* Mo(110)-(2×1)-O (θ = 1/2, 3-fold hollow sites), O atom (in CH3O; bonded to C, and to 3 Mo of the surface) of reacted SiMe3(OMe) (split into C3H9Si (on O) and CH3O (on Mo)), surface coverage 0.89 nm⁻²: RPBE ΔSCF on r2SCAN+rVV10 geometries (remark: not checked against measurements; other products may be lower) core-level O 1s binding-energy shift (relative to O bonded to C and Si in gaseous SiMe3(OMe), after adding the adsorbate-free surface's work function) -0.49 eV
* amorphous indium gallium zinc oxide with an atomic ratio of In:Ga:Zn = 5:1:6, O atom (neighbours Zn at 1.90 Å (which has 3 O), Zn at 1.90 Å (4 O), In at 2.06 Å (6 O); 3.2 Å from the defect) at an O vacancy holding one H (charge -1; as H on metal; the missing O was bonded to 1 In, 1 Ga and 1 Zn; nearest metals In at 1.7 Å, In at 2.0 Å, In at 2.3 Å, Zn at 2.3 Å and Zn at 3.7 Å): HSE06 ΔSCF on r2SCAN geometries (remark: not checked against measurements; a learned potential made the glass; the structure isn't a minimum in HSE06; metals trap two of the electrons, and in HSE06 such forms are almost never as stable as charge +1; without the cell's charged background, about 0.2 eV higher per unit of positive charge) core-level O 1s binding-energy shift (relative to its element's mean in the defect-free film) -0.39 eV
* non-crystalline Ga-Zn oxide of metal composition Ga:Zn = 1:1, O atom (neighbours Ga at 1.89 Å (which has 4 O), Ga at 1.94 Å (4 O), Zn at 2.05 Å (5 O), Ga at 2.26 Å (5 O); 3.7 Å from the defect) at an O vacancy holding one H (charge +1; as H on metal; the missing O was bonded to 2 Ga and 2 Zn; nearest metals Zn at 1.6 Å, Zn at 1.9 Å, Ga at 3.1 Å, Zn at 3.1 Å and Ga at 3.2 Å): LAK ΔSCF on r2SCAN geometries (remark: not checked against measurements; a learned potential made the glass; includes a lasting rearrangement of the glass; without the cell's charged background, about 0.2 eV higher per unit of positive charge) core-level O 1s binding-energy shift (relative to its element's mean in the defect-free film) 0.36 eV
* cuprite cuprous oxide, H at an interstitial site (Hᵢ), charge +1, atom: O with 1 H at 0.99 Å and 3 Cu at 1.89 to 1.90 Å, 1.0 Å from the defect: HSE06 ΔSCF on r2SCAN geometries (remark: such values missed their lab check; r2SCAN's shift here is over 100% off that measured for like bonds) core-level O 1s binding-energy shift (relative to the perfect crystal) 2.08 eV
* amorphous HfO₂ capacitor with TiN(001) electrodes and 5.2 excess O atoms per nm², O atom (bonded to 2 Hf at 2.05 to 2.07 Å and 1 Ti at 2.13 Å; 2.4 Å from the defect's centre; 2.1 Å into the amorphous HfO2 from the electrode's outer plane) at interstitial O (1.5 Å into the amorphous HfO2 from the electrode's outer plane) in a stack: LAK ΔSCF on r2SCAN geometries (remark: atoms' shifts narrowly missed their lab check; one small model of the interface; the stack has a lower, rebuilt form; includes a wider rearrangement of the stack; atoms move off their sites) core-level O 1s binding-energy shift (relative to the same atom without the defect) -0.55 eV
* amorphous indium gallium zinc oxide with an atomic ratio of In:Ga:Zn = 1:4:1, O atom (neighbours Ga at 1.86 Å (which has 4 O), Ga at 1.88 Å (4 O), Ga at 1.92 Å (4 O)), no defects, quench #2: LAK ΔSCF on r2SCAN geometries (remark: not checked against measurements; a learned potential made the glass) core-level O 1s binding-energy shift (relative to its element's mean in the defect-free film) 0.46 eV
* low-density non-crystalline InGaZnO₄ (mass density 4.75 g/cm³), O atom (neighbours Ga at 1.86 Å (which has 4 O), Zn at 2.00 Å (3 O), Zn at 2.06 Å (4 O), In at 2.32 Å (6 O)), no defects, quench #8: r2SCAN ΔSCF (remark: not checked against measurements; a learned potential made the glass) core-level O 1s binding-energy shift (relative to its element's mean in the defect-free film) -0.14 eV
* Ir(111), with a quarter layer of O in fcc hollows (2×2), O atom (in C6H5CoO; bonded to C, and to Ir of the surface) of reacted CoCp(CO)2 (split into C6H5CoO (on Ir) and CO (on Ir)), coverage 0.98 per nm²: r2SCAN ΔSCF on r2SCAN+rVV10 geometries (remark: not checked against measurements; other products may be lower) core-level O 1s binding-energy shift (relative to O bonded to C in gaseous CoCp(CO)2, after adding the adsorbate-free surface's work function) -2.28 eV, initial-state part of the O 1s shift (relative to O bonded to C in gaseous CoCp(CO)2, after adding the adsorbate-free surface's work function) 0.81 eV, final-state (screening) part of the O 1s shift (relative to O bonded to C in gaseous CoCp(CO)2, after adding the adsorbate-free surface's work function) -3.09 eV